Simulation summary

crystal	space group	system	method	result	experiment
Au2CSe	Amm2, no. 38	-	r²SCAN+rVV10	magnetization M 0.00 Bohr magnetons per atom	-
lanthanum titanium nitride (LaTiN2)	P4/nmm, no. 129	double counting: following, bands: r2scan, kelvin: 600	r²SCAN+DMFT at 600 K, paramagnetic	DMFT bandgap Eg in the PM phase 0.0 eV; DMFT quasiparticle mass enhancement m*/mb 1.00; Sommerfeld coefficient γ per formula unit from DMFT 2.3 mJ/(mol K²); largest long-lived local moment along one axis in paramagnetic DMFT 0.00 μ_B; highest DMFT-calculated instantaneous local moment along the quantization axis 1.33 μ_B	-
Zr2GeO6	C2/c	-	r2SCAN	volumetric mass density 5.99 g/cm3; energy relative to competing phases 4 meV per atom; cohesive energy 6.70 eV/atom	-
strontium niobium arsenide (Sr3Nb2As4)	P2_1/c, no. 14	-	r2SCAN	volumetric mass density 5.12 g/cm3; energy relative to competing phases 115 meV per atom; cohesive energy 4.29 eV/atom; DOS at EF 0.52 per eV per atom	-
Li3SrCuTe3	R3m	-	r²SCAN+rVV10	modulus of rigidity 22 GPa; Young's modulus (Y) 56 GPa	-
calcium chromium silicide (CaCrSi)	P4/nmm, no. 129	double counting: fixed, bands: r2scan, kelvin: 600	r²SCAN+DMFT at 600 K with a fixed double counting, paramagnetic	DMFT bandgap Eg in the PM phase 0.0 eV; highest DMFT-calculated instantaneous local moment along the quantization axis 3.41 μ_B	-
iridium molybdenum oxide (Ir2MoO7)	P4_2/mmc, no. 131	-	r²SCAN+rVV10	magnetization M 0.00 Bohr magnetons per atom	-
Cd2Ga3P3Se2	P-42m, no. 111	-	r²SCAN+rVV10	mean atomic volume 23.1 A^3/atom	-
NbTc2 intermetallic	I4/mmm, no. 139	-	r2SCAN	magnetization M 0.00 Bohr magnetons per atom	-
LaNi2Ag3Sb4	Pc	no spin	r²SCAN+rVV10	formation enthalpy -0.39 eV/atom	-
NaSbF6	R-3, no. 148	(01-12) face	r2SCAN	VBM depth below vacuum 10.53 eV	-
LaTiAg6 intermetallic	C2/m, no. 12	-	r2SCAN	volumetric mass density 8.71 g/cm3; energy relative to competing phases 35 meV per atom; cohesive energy 3.35 eV/atom; DOS at EF 0.53 per eV per atom	-
Fe6Si2B	P-62m	-	r²SCAN+DMFT at 600 K with a fixed double counting, paramagnetic	DMFT bandgap Eg in the PM phase 0.0 eV; equal-time local moment from DMFT 2.05 μ_B; DMFT persistent local moment 1.35 μ_B	-
Fe3Sb2	P63/mmc	-	r²SCAN+rVV10	magnetization M 1.59 Bohr magnetons per atom	-
Ga2Ge3Bi5	R-3m, no. 166	-	r²SCAN+rVV10	volumetric mass density 7.62 g/cm3; energy relative to competing phases 93 meV per atom; cohesive energy 3.00 eV/atom; DOS at EF 0.14 per eV per atom	-
manganese iron germanide (MnFeGe)	P-3m1, no. 164	(10-12) face	r2SCAN	workfunction 4.43 eV	-
barium nickel oxide (Ba3Ni2O5)	Cmcm, no. 63	-	r²SCAN+U	maximum atomic magnetic moment μ_max 1.52 μ_B; μ0M 0.00 T; ferromagnetic stabilization energy relative to the lowest competing magnetic order -122 meV per magnetic atom	-
indium telluride (In2Te3)	P6_1, no. 169	-	r²SCAN+rVV10	volumetric mass density 5.66 g/cm3; energy relative to competing phases 25 meV per atom; cohesive energy 2.96 eV/atom	In2Te3 (F-43m): density = 5.78 g/cm³ (300 K), cohesive energy = 2.72 eV per atom (heats of formation)
Cu3Au-type Ni3Sn	-	-	r2SCAN	modulus of rigidity 86 GPa; Young's modulus (Y) 224 GPa	-
SiAs2Te4	R-3m, no. 166	-	optB86b-vdW	magnetization M 0.00 Bohr magnetons per atom	-
magnesium scandium vanadium nitride (MgSc6VN8)	Fm-3m, no. 225	double counting: following, bands: r2scan, kelvin: 600	r²SCAN+DMFT at 600 K	DMFT magnetic-ion character of the band-edge states (lesser of the two edge values, 0 if there is no gap or a broad band defines it) 0.00 %	-
manganese palladium hydride (MnPd4H)	C222, no. 21	-	r²SCAN+DMFT at 600 K with a fixed double counting	DMFT magnetic-ion character of the band-edge states (lesser of the two edge values, 0 if there is no gap or a broad band defines it) 0.00 %; mean persistent Mn moment (DMFT) 4.15 μ_B	-
molybdenum iron aluminum silicide (MoFe3Al6Si2)	R-3m, no. 166	(10-14) face	r2SCAN	specific surface energy 1.68 J m-2	-
sodium thulium antimonide (Na3TmSb2)	Ia-3, no. 206	-	PBEsol	PBEsol energy gap between non-f states at the valency found in the Hubbard-I limit 1.4 eV	-